* amorphous SiO2 with 4.1 OH per nm², N atom (in C8H20HfN2; bonded to 2 C and Hf; one of 2 alike) of the adsorbed product of the step O-H* + O-Hf(NEt2)3* → (O)2Hf(NEt2)2* + HNEt2 (earlier: Hf(NEt2)4 binds at O-H and loses NEt2 as HNEt2), coverage 0.69 per nm²: r2SCAN ΔSCF on r2SCAN+rVV10 geometries (remark: not checked against measurements; one small patch, and a learned potential made the glass; the surface is metastable, as it has a lower form; the product may have lower forms) core-level N 1s binding-energy shift (relative to N bonded to 2 C and Hf in gaseous Hf(NEt2)4) 0.25 eV, initial-state part of the N 1s shift (relative to N bonded to 2 C and Hf in gaseous Hf(NEt2)4) 0.66 eV, final-state (screening) part of the N 1s shift (relative to N bonded to 2 C and Hf in gaseous Hf(NEt2)4) -0.41 eV
* h-BN on monolayer WSe2, N atom (bonded to 3 B at 1.44 Å; 1.8 Å into the h-BN from the interface) in a stack: PBEsol ΔSCF on HSE06+D3(BJ) geometries (remark: atoms' shifts narrowly missed their lab check; one small model of the interface) core-level N 1s binding-energy shift (relative to the mean line inside the h-BN) -0.08 eV, initial-state part of the N 1s shift (relative to the mean line inside the h-BN) 0.02 eV, final-state (screening) part of the N 1s shift (relative to the mean line inside the h-BN) -0.10 eV
* Si3N4 on the polar faces of Al0.25Ga0.75N, N atom (bonded to 3 Si at 1.71 to 1.83 Å; 6.3 Å from the defect's centre; 5.7 Å into the amorphous Si3N4 from the interface at the metal face (0001) of Al0.25Ga0.75N) at interstitial H (charge +1; 1.5 Å into the amorphous Si3N4 from the interface at the metal face (0001) of Al0.25Ga0.75N) in a stack: PBEsol ΔSCF on HSE06 geometries (remark: atoms' shifts narrowly missed their lab check; one small model of the interface) change in the same atom's N 1s binding energy on introducing the defect 0.20 eV, initial-state contribution to the N 1s core-level shift relative to the same atom without the defect 0.21 eV, final-state contribution to the N 1s core-level shift relative to the same atom without the defect -0.01 eV
* Si3N4/Si(001), N atom (bonded to 1 H at 1.02 Å and 2 Si at 1.75 to 1.76 Å; 0.5 Å into the Si from the interface) in a stack: HSE06 ΔSCF (remark: atoms' shifts narrowly missed their lab check; one small model of the interface; includes this model's interface dipole) ΔEB(N 1s) referenced to the average line position inside the a-Si3N4 layer 0.04 eV
* SiO2-covered Si3N4, N atom (bonded to 3 Si at 1.69 to 1.75 Å; 2.7 Å from the defect's centre; 6.5 Å into the amorphous Si3N4 from the interface) at an N vacancy (charge -2; spin moment 1 μB; 4.6 Å into the amorphous Si3N4 from the interface) in a stack: PBEsol ΔSCF on HSE06 geometries (remark: atoms' shifts narrowly missed their lab check; one small model of the interface; the mean of any spin-split line; atoms move off their sites) change in the same atom's N 1s binding energy on introducing the defect -1.00 eV
* β-Si3N4, Si-site P, charge +1, atom: N with 1 P at 1.65 Å and 2 Si at 1.78 Å, 1.7 Å from the defect: r2SCAN ΔSCF (remark: such values missed their lab check) N 1s XPS chemical shift vs. the equivalent site in the defect-free crystal 1.43 eV, N 1s BE shift referenced to the mean over N sites in the pristine host 1.13 eV, initial-state contribution to the N 1s core-level shift relative to the same site in the perfect crystal 1.52 eV, ΔEB(N 1s) due to final-state effects (vs. the same site in the pristine host) -0.09 eV
* Mo(110) surface with a 1/2 ML (2×1) oxygen overlayer in threefold sites, N atom (bonded to 2 C) of intact adsorbed 1,2,4-triazole, coverage 0.89 × 10¹⁴ cm⁻²: PBEsol ΔSCF on r2SCAN+rVV10 geometries (remark: not checked against measurements) core-level N 1s binding-energy shift (relative to N bonded to 2 C in gaseous triazole, after adding the adsorbate-free surface's work function) -0.87 eV
* baddeleyite-type HfO2, O-site F adjacent to a N interstitial defect, charge 0, on the O site with 3 Hf at 2.04 to 2.14 Å, atom: N with 1 O at 1.51 Å and 3 Hf at 2.10 to 2.15 Å, part of the defect: HSE06 ΔSCF on r2SCAN geometries (remark: such values missed their lab check) N 1s binding energy minus that of nitrogen substituting for oxygen in charge state -1 2.32 eV
* wurtzite GaN, F interstitial defect, charge -1, atom: N with 4 Ga at 1.91 to 2.00 Å and 1 F at 2.43 Å, 2.4 Å from the defect: HSE06 ΔSCF on r2SCAN geometries (remark: such values missed their lab check) ΔBE(N 1s) vs. defect-free bulk -0.79 eV
* clean W(110), N atom (bonded to 3 W of the surface) of reacted NF3 (split into N (on W) and 3 × F (on W)), coverage 0.88 × 10¹⁴ cm⁻²: RPBE ΔSCF on r2SCAN+rVV10 geometries (remark: not checked against measurements; other products may be lower) XPS chemical shift of N 1s vs. N bonded to 3 F in NF3(g) (adsorbate-free surface work function added) -12.82 eV
* wurtzite AlN (P63mc, No. 186), Al-site Si adjacent to a N self-interstitial, charge 0, atom: N with 1 N at 1.47 Å, 1 Si at 1.65 Å and 3 Al at 2.02 to 2.15 Å, part of the defect: r2SCAN ΔSCF (remark: such values missed their lab check) ΔBE(N 1s) vs. defect-free bulk 0.65 eV, initial-state component of the nitrogen 1s XPS chemical shift, referenced to the defect-free host 0.53 eV, final-state relaxation contribution to the N 1s BE shift from the perfect-lattice value 0.12 eV
* clean Ir(111), N atom (bonded to 2 C and Ta, and to Ir of the surface; one of 3 alike) of intact adsorbed Ta(NMe2)5, coverage 0.98 × 10¹⁴ cm⁻²: r2SCAN ΔSCF on r2SCAN+rVV10 geometries (remark: not checked against measurements; partly dissociated, with a bond stretched by over 18%) core-level N 1s binding-energy shift (relative to N bonded to 2 C and Ta in gaseous Ta(NMe2)5, 1.45, 1.45 and 2.04 Å from its heavy neighbours, after adding the adsorbate-free surface's work function) 1.27 eV, initial-state part of the N 1s shift (relative to N bonded to 2 C and Ta in gaseous Ta(NMe2)5, 1.45, 1.45 and 2.04 Å from its heavy neighbours, after adding the adsorbate-free surface's work function) 3.58 eV, final-state (screening) part of the N 1s shift (relative to N bonded to 2 C and Ta in gaseous Ta(NMe2)5, 1.45, 1.45 and 2.04 Å from its heavy neighbours, after adding the adsorbate-free surface's work function) -2.31 eV
* O-precovered Ru(0001) (0.25 ML, hcp sites, 2×2), N atom (in C6H18N3Ti; bonded to 2 C and Ti, and to Ru of the surface) of the adsorbed product of the step Ti(NMe2)4 → Ti(NMe2)3* + NMe2*, coverage 0.99 × 10¹⁴ cm⁻²: r2SCAN ΔSCF on r2SCAN+rVV10 geometries (remark: not checked against measurements; the product may have lower forms) XPS chemical shift of N 1s relative to nitrogen bonded to 2 C and Ti in gaseous tetrakis(dimethylamido)titanium, corrected by adding the adsorbate-free substrate's work function 0.51 eV, initial-state part of the N 1s shift (relative to N bonded to 2 C and Ti in gaseous Ti(NMe2)4, after adding the adsorbate-free surface's work function) 2.77 eV, final-state (screening) part of the N 1s shift (relative to N bonded to 2 C and Ti in gaseous Ti(NMe2)4, after adding the adsorbate-free surface's work function) -2.26 eV
* bare RuAl(110) surface, N atom (bonded to H, C and N) of intact adsorbed benzotriazole, coverage 1.00 × 10¹⁴ cm⁻²: RPBE ΔSCF on r2SCAN+rVV10 geometries (remark: not checked against measurements) core-level N 1s binding-energy shift (relative to N bonded to H, C and N in gaseous benzotriazole, after adding the adsorbate-free surface's work function) -2.06 eV
* clean CoSi2(111) with the surface stacking sequence Si/Co/Si, N atom (bonded to 2 H, and to Si and Co of the surface) of intact adsorbed NH2, coverage 0.91 × 10¹⁴ cm⁻²: RPBE ΔSCF on r2SCAN+rVV10 geometries (remark: not checked against measurements) XPS chemical shift of N 1s vs. N bonded to 3 H in NH3(g) (adsorbate-free surface work function added) -1.72 eV
* α-Al2O3 (0001) (hydroxylated, bridging OH: 15.3 nm⁻²), N atom (in C4H12NSi; bonded to 2 C and Si; accepting an H bond from O) of the adsorbed product of the step O-H* + SiMe2(NMe2)2 → O-SiMe2(NMe2)* + HNMe2, coverage 0.73 × 10¹⁴ cm⁻²: PBEsol ΔSCF on r2SCAN+rVV10 geometries (remark: not checked against measurements; the product may have lower forms) ΔBE(N 1s) relative to N bonded to 2 C and 1 Si in Me2Si(NMe2)2(g) -0.71 eV